First-principles data

With PET-OMat-S+D3(BJ) (machine-learned potential), we obtain for Mo2Se3Te in P-3m1, no. 164 (P-3m1 ordered phase, 6% dissimilar pairs) a ΔE relative to the P3m1 ordered structure (6% unlike pairs) of 1.198 meV atom⁻¹.